Q: What does PBE0 give for MnZn₂Te₃ [Cm, monoclinic]?
A: The computed widest gap near the Fermi level is 3.120 eV, the computed gap between filled and empty levels is 3.120 eV and the largest spin moment on one atom is 4.442 μB.

Q: What does PET-OMat-S (machine-learned potential) give for PdNiGe [Pmn2₁, orthorhombic]?
A: The bulk modulus is 125 GPa.

Task: estimate the GGA-PBE result for a (010) slab of CoAuSi₂ [Pmc2₁, orthorhombic] (film 12.0 angstroms in thickness).
Answer: density of states within about 0.2 eV of the Fermi level 0.582 states/eV per atom

Q: What does GGA-PBE give for a (11-20) slab of ScAlP₂ [P3m1, trigonal] (film 8.0 angstroms in thickness) (remark: doubtful: it includes the strain energy of another functional's geometry)?
A: The surface energy is 0.7 J/m2.

Q: What does GGA-PBEsol give for Co substituting for Cr in ThCr₄Al₈ [I4/mmm, tetragonal] (dopant: Co, 25%)?
A: The lattice constant a is 8.859 Å, the lattice constant c is 5.043 Å, the mean distance from the doped site to its 10 nearest neighbours is 2.590 Å and the change in volume per atom is -0.391 %.

Q: What does GGA-PBEsol give for a neutral Ge interstitial in Sn₂SiGe₃ [P3m1, trigonal] (24-atom supercell, elemental reference states)?
A: The defect formation energy is 2.2 eV.

Q: What does GGA-PBE give for the (010) surface of HfNbAl6 [C2/m] (9.7 Å film)?
A: The surface energy is 1.9 J/m2.

Q: What does GGA-PBEsol give for a neutral H interstitial in AgAl [P3m1, trigonal] (cell size N_atoms = 32)?
A: The largest shift of a host atom is 0.044 Å.

Q: What does GGA-PBE give for the (001) surface of Ag2CO3 [P21/m] (9.8 Å film)?
A: The electron affinity is 5.0 eV.

Task: estimate the GGA-PBE result for Ga₄As₃P [P-43m, cubic].
Answer: shear modulus (Hill average) 43.14 GPa, Young's modulus (Hill average) 105.9 GPa, energy of mixing from GaP and GaAs in the F-43m structure 6.843 meV/atom, Poisson's ratio (Hill average) 0.227, Vickers hardness (empirical estimate) 6.515 GPa and longitudinal speed of sound in a polycrystal 5.031 km/s

Task: estimate the HSE06@PBE result for a (001) slab of rock-salt rubidium fluoride (film 17.2 angstroms in thickness).
Answer: electron affinity 0.7 eV

Task: estimate the LDA result for a neutral As-site vacancy in Ga₄P₂SbAs [I-4, tetragonal] (40-atom supercell, elemental reference states) (remark: doubtful: it includes the strain energy of another functional's geometry).
Answer: defect formation energy 3.6 eV

Q: What does LAK give for Au4PbSiP4 [Amm2]?
A: The density of states within about 0.4 eV of the Fermi level is 0.257 states/eV per atom.

Task: estimate the r²SCAN result for a (110) slab of IrCuAl₂ [Cmme, orthorhombic] (film 8.7 angstroms in thickness).
Answer: surface energy 1.8 J/m2

Q: What does SCAN give for MnAl2O4 spinel [Fd-3m]?
A: The computed widest gap near the Fermi level is 3.210 eV and the computed gap between filled and empty levels is 3.210 eV.

Task: estimate the r²SCAN result for a (100) slab of LaRhGe₃ [I4mm, tetragonal] (film 6.6 angstroms in thickness).
Answer: work function 4.0 eV